DFT results

Ir2Ni4In2BC in I4/mmm by RPA@r2SCAN → ΔE_mix vs. P4/mmm IrNi2InB and P4/mmm IrNi2InC -1.068 meV atom⁻¹
YSeI in Pmmn by LDA → theoretical band gap 2.11 eV
Pb5Si3 in Cm by MS0 (remark: doubtful: it includes the strain energy of another functional's geometry) → heat of formation 0.46 eV atom⁻¹
HfTaNbC2 in Imm2, +2% biaxial strain in the (001) plane, other dimensions held by MACE-MPA-0 (machine-learned potential) (remark: without LO-TO splitting) → highest Γ-point phonon frequency 612 cm⁻¹
scandium(III) telluride in Immm by PET-OMAD-S (machine-learned potential) (remark: without LO-TO splitting) → highest Γ-point phonon frequency 235 cm⁻¹
BaCa2Mg in P4/mmm by PBEsol → C13 14.83 GPa, C33 24.09 GPa, C44 13.55 GPa, Drude ħω_p (rms average over x, y and z) 3.079 eV, basal-plane Drude plasma energy ħω_p 3.118 eV, c-axis Drude plasma frequency 2.998 eV
TaWAl2 in Pm by OFR2 → heat of formation -0.16 eV atom⁻¹
B2NP in I-42d by PBEsol → εs 9.1
AlB2N3 in P3m1, pressure: 10 GPa by PBEsol → volume 7.1 Å3/atom
SrIrAs in P63/mmc by PET-OMat-S (machine-learned potential) → C44 25.41 GPa, VRH Poisson's ratio 0.351, longitudinal sound velocity vl (polycrystalline) 3.736 km s⁻¹, S-wave velocity of the polycrystalline material 1.791 km s⁻¹, Debye characteristic temperature from elastic data 208.1 K
silicon monotelluride in Cmc21, -3% biaxial strain parallel to (010), zero out-of-plane strain by PET-OMAD-S+D3(BJ) (machine-learned potential) (remark: doubtful: it relaxed to a cell whose proportions differ from the given one's by over 8%) → lowest optical phonon frequency at Γ (imaginary shown as negative) 72.80 cm⁻¹
Mg2SeTe in P4/mmm by vdW-DF2 → heat of formation -1.08 eV atom⁻¹
GeBiF5 in C2/c by PBEsol → volume 19.4 Å3/atom
SrCuO2 in Cmmm by LDA → average DOS within approximately ±0.4 eV of the Fermi level 0.237 states/eV per atom
MgYPdRh in F-43m by LDA → average DOS within approximately ±0.2 eV of the Fermi level 0.478 states/eV per atom, average Fermi velocity 4.650 10⁵ m/s
AgAu2Cu9 in P-3m1 by PBEsol → volume 12.8 Å3/atom